Calculated properties

[WC] WAl₅ (space group P6₃22, no. 182) (remark: doubtful: it includes the strain energy of another functional's geometry): ΔH_f = -0.16 eV per atom
[AM05] FePtNi2 (space group Pmm2) (remark: doubtful: it includes the strain energy of another functional's geometry): ΔH_f = -0.13 eV per atom
[PBE+D3(BJ)] RbO (space group Immm, no. 71) (remark: doubtful: it includes the strain energy of another functional's geometry): ΔH_f = -1.07 eV per atom; vs experiment: formation enthalpy -472 kJ/mol for Rb2O2 (298 K)
[rev-vdW-DF2] PbSb2Te4, sheet: ΔH_f = -0.15 eV per atom
[DFT-LDA] TaWSe₂S₂ (space group P3m1, no. 156), 4/4 superlattice (remark: doubtful: it includes the strain energy of another functional's geometry): ΔH_f = -0.88 eV per atom
[PET-MAD-S 1.6 (machine-learned potential)] Sn₆SiGe (space group P-4m2, no. 115), 2/2 superlattice: ΔH_f = 0.07 eV per atom
[GGA-PBEsol] Hf₃Zr₃C₂N₂ (space group R3, no. 146), 1/1 superlattice: ΔH_f = -1.16 eV per atom
[GGA-PBEsol] Cu2Sb-type manganese aluminum germanide: ΔH_f = -0.24 eV per atom
[PET-OMAD-S (machine-learned potential)] BaLaAl4 (space group P6/mmm): ΔH_f = -0.27 eV per atom
[SevenNet-0 (machine-learned potential)] B31 rhodium silicide: ΔH_f = -0.85 eV per atom; vs experiment: RhSi (P213): formation enthalpy -122.17 kJ/mol
[SevenNet-l3i5+D3(BJ) (machine-learned potential)] In2AlGaO6 (space group P-6m2), 1 + 1 superlattice: ΔH_f = -2.07 eV per atom
[GGA-PBE] HfCoNi (space group P-4m2, no. 115), 2/2 superlattice: ΔH_f = -0.40 eV per atom
[GGA-PBE] Be4CuCd (space group F-43m): ΔH_f = 0.06 eV per atom
[PET-MAD-S 1.6 (machine-learned potential)] YAlN₂ (space group P3m1, no. 156): ΔH_f = -1.44 eV per atom
[BLYP] Zn₂AlInP₂S₂ (space group R3m, no. 160), 1/1 superlattice: ΔH_f = -0.72 eV per atom
[PET-OMAD-S (machine-learned potential)] Pb₄GeCSn₂ (space group P3m1, no. 156), 1/1 superlattice: ΔH_f = 0.62 eV per atom
[revPBE] HfTiTa₂Nb₂C₆ (space group P3m1, no. 156), 1/1 superlattice (remark: doubtful: it includes the strain energy of another functional's geometry): ΔH_f = -0.75 eV per atom
[r²SCAN] Zr₂S₂SeTe (space group Cm, no. 8) (remark: doubtful: it includes the strain energy of another functional's geometry): ΔH_f = -1.54 eV per atom
[rSCAN] Ru₂Pt₂GeSi₃ (space group Pm, no. 6) (remark: doubtful: it includes the strain energy of another functional's geometry): ΔH_f = -0.59 eV per atom
[rev-vdW-DF2] SnGe3S2TeSe (space group Pm), 2 + 2 superlattice: ΔH_f = -0.31 eV per atom
[GGA-PBEsol] CsAlF4 (space group I-4m2): ΔH_f = -3.23 eV per atom
[SevenNet-l3i5 (machine-learned potential)] Ca₂ScReO₆ (space group Fm-3m, no. 225): ΔH_f = -2.55 eV per atom
[GGA-PBEsol] Ga₃AlSb₂As₂ (space group Amm2, no. 38), 1/1 superlattice: ΔH_f = -0.19 eV per atom
[PET-OMat-S (machine-learned potential)] CrNiAs (space group Pmm2, no. 25): ΔH_f = -0.08 eV per atom